Computed values

GaAs, gold dopant on a gallium site, charge +1, spin 3/2, about C3v symmetry, nucleus: As with 3 Ga at 2.45 to 2.46 Å and 1 Au at 2.52 Å, 2.52 Å from the atom with the most spin, mean of 3 alike by DFT-HSE06 (remark: the ground state is unsure; the isotropic part lacks core polarization; in a test radical the isotropic part was over 25% off the all-electron value) => principal ⁷⁵As hyperfine value (smallest in size) -7.98 MHz, principal ⁷⁵As hyperfine value (middle in size) -10.3 MHz, principal ⁷⁵As hyperfine value (largest in size) 75.1 MHz
monoclinic ZrO2 (space group P21/c), Nb on Zr's site, charge 0, spin 1/2, about C1 symmetry, nucleus: O with 1 Nb at 2.13 Å and 3 Zr at 2.16 to 2.27 Å, 2.13 Å from the atom with the most spin by r2SCAN on HSE06 geometries => net spin on the atom (in its Voronoi cell) 0.025 electrons
ceria (CeO2) (space group Fm-3m), Pt on Ce's site, in the growth that favours it most, with chemical potentials relative to the elements of 0 eV for Pt and -8.97 eV for Ce by r2SCAN with HSE06 band edges (remark: not checked against measurements) => formation energy with Fermi level at valence band top (charge +5) -1.94 eV, formation energy with Fermi level at valence band top (charge +4) -1.47 eV, formation energy with Fermi level at valence band top (charge +3) -0.81 eV, formation energy with Fermi level at valence band top (charge +2) 0.18 eV, formation energy with Fermi level at valence band top (charge +1) 1.61 eV, formation energy with Fermi level at valence band top (charge 0) 2.60 eV
HfSiO4 (space group I4_1/amd, no. 141), pair made of silicon on the hafnium site and silicon on the hafnium site, minimum-energy configuration at every charge state by DD-r2SCAN (remark: the supercell may bias an open shell's anisotropy; not checked against measurements) => slope of the formation energy with tensile biaxial strain in the (001) plane (charge +1, Fermi level at the valence band top) -102 meV/%, slope of the formation energy with tensile strain under uniaxial stress along [100] (charge +1, Fermi level at the valence band top, minimum over orientations) -54 meV/%, slope of the formation energy with tensile strain under uniaxial stress along [100] (charge +1, Fermi level at the valence band top, maximum over orientations) -43 meV/%
HfHI3 + H2 → HfH2I2 + HI (gas-phase protonolysis) by ωB97X-D3(BJ) => reaction entropy at 298 K and 1 bar 37.4 J/(mol K), zero-point contribution to the reaction enthalpy 1.4 kJ/mol
alpha-Al2O3 (space group R-3c), interstitial Ni, charge +1, spin 1/2, about Ci symmetry, nucleus: Ni with 6 O at 2.01 to 2.13 Å and 2 Al at 2.18 Å, part of the defect and with the most spin by r2SCAN on HSE06 geometries (remark: not checked against measurements) => quadrupole coupling eQVzz/h of ⁶¹Ni -82.3 MHz
baddeleyite-type HfO2, rhodium at an interstitial site, charge 0, spin 1/2, about C1 symmetry, nucleus: Hf with 7 O at 2.04 to 2.24 Å, 4.05 Å from the atom with the most spin by r2SCAN on HSE06 geometries (remark: hardly checked against measurements for such a metal; this charge is never the stable one; the isotropic part lacks core polarization) => isotropic ¹⁷⁷Hf hyperfine coupling a 5.46 MHz, axial ¹⁷⁷Hf hyperfine coupling b (A∥ = a + 2b) 0.81 MHz
amorphous In-Ga-Zn oxide (In:Ga:Zn = 1:1:4), Zn atom (bonded to 4 O; 2.82 Å from the defect) at interstitial H (charge -1; as H on metal; nearest metals Zn at 1.7 Å, In at 2.0 Å, Zn at 2.8 Å, In at 3.3 Å and Zn at 3.4 Å) by DFT-r2SCAN (remark: such values missed their lab check; a learned potential made the glass; usually not the lowest form at this charge) => quadrupole coupling C_Q of ⁶⁷Zn 21.9 MHz, field-gradient asymmetry η 0.68
amorphous oxide with a metal composition of In:Ga:Zn = 2:1:2, Zn atom (neighbours O at 2.03, 2.06, 2.19 and 2.50 Å; H at 1.57 Å; nearest metal Zn at 2.72 Å; 1.57 Å from the defect) at interstitial H (charge -1; as H on metal; nearest metals Zn at 1.6 Å, Ga at 2.9 Å, In at 3.0 Å, Zn at 3.0 Å and In at 3.5 Å) by r2SCAN ΔSCF (remark: not checked against measurements; a learned potential made the glass; usually not the lowest form at this charge; without the cell's charged background, about 0.2 eV higher per unit of positive charge) => core-level Zn 2p binding-energy shift (relative to its element's mean in the defect-free film) 0.17 eV
GaN, pair made of a native nitrogen interstitial and a manganese dopant on a gallium site, charge -1, spin 2, about Cs symmetry, nucleus: Mn with 5 N at 1.92 to 2.12 Å, part of the defect and with the most spin by DFT-HSE06 => net spin on the atom (in its Voronoi cell) 3.962 electrons, net s spin on the atom (in its PAW sphere) 0.026 electrons, net p spin on the atom (in its PAW sphere) 0.066 electrons, net d spin on the atom (in its PAW sphere) 3.780 electrons
a bilayer of GaSe-type GaInS2 (S-In-Ga-S from the bottom) on PtSe2 sliding from AbC AccA to AbC BaaB stacking, sites lettered from the bottom, anions in capitals, strained to a common lattice by r2SCAN+rVV10 (remark: not checked against measurements; the shear stress is rough) => peak interlayer shear stress (out of AbC BaaB stacking) 333 MPa
amorphous indium-zinc oxide (1:3 In:Zn), metal with a share of the trapped electrons at interstitial H (charge -1; with two electrons trapped on metals) by LAK on r2SCAN geometries (remark: such values missed their lab check, which had only other elements; a learned potential made the glass; most sites may ionize in a larger cell; most sites include a lasting rearrangement of the glass; most sites are probably less stable than at charge +1) => size of the quadrupole coupling C_Q of ¹¹⁵In (mean over 25 sites where that is In) 229 MHz, size of the quadrupole coupling C_Q of ¹¹⁵In (lowest of 25 sites where that is In) 127 MHz, size of the quadrupole coupling C_Q of ¹¹⁵In (highest of 25 sites where that is In) 409 MHz, scatter (1σ) of the size of the quadrupole coupling C_Q of ¹¹⁵In (over 25 sites where that is In) 85 MHz, size of the quadrupole coupling C_Q of ¹¹⁵In (mean over the 7 sites where it's bonded to 3 O) 322 MHz, size of the quadrupole coupling C_Q of ¹¹⁵In (mean over the 15 sites where it's bonded to 4 O) 202 MHz
Mo at the coincidence interface of Ir(111) with O-terminated α-quartz SiO2(0001), one solute atom per 0.83 nm², matched at 13:4 surface cells, rotated by 13.9°, SiO2 strained by -0.4% and -0.4% by DFT-PBEsol (remark: the same calculation in r2SCAN missed its lab check; an idealized interface, with no sites tried inside the SiO2; the partner has distorted; the fracture surfaces are metastable; the bare oxygen-rich face may have a lower form) => Rice-Wang change in the work of separation per solute atom (negative if embrittling) (solute on the Ir fracture surface) 0.83 eV
monoclinic-phase HfO2(010) between two Pt(111) electrodes, O atom (bonded to 1 Si at 1.68 Å and 2 Hf at 2.06 to 2.17 Å; bonded to the added Si; 3.9 Å into the monoclinic HfO2(010) from the electrode's outer plane) at Si on Hf's site (3.2 Å into the monoclinic HfO2(010) from the electrode's outer plane) in a stack by PBEsol ΔSCF on r2SCAN geometries (remark: atoms' shifts narrowly missed their lab check; one small model of the interface; atoms move off their sites; the oxide's binding energies are probably too high) => core-level O 1s binding energy (from the Fermi level, calibrated to one measured line) 530.97 eV
the gas-phase oxidative addition Mo(EtCp)2 + NH3 → MoH(EtCp)2(NH2) by ωB97M-V//ωB97X-D3(BJ) (remark: this method missed its lab check on activation energies) => activation enthalpy at 298 K (from separated reactants, triplet path) 159.3 kJ/mol
rutile SnO2 (space group P4_2/mnm, no. 136), rhodium dopant on a tin site, charge 0, spin 1/2, about D2h symmetry, nucleus: Sn with 6 O at 2.06 to 2.07 Å, 3.18 Å from the atom with the most spin, mean of 2 alike by PBEsol on HSE06 geometries => net spin on the atom (in its Voronoi cell) -0.001 electrons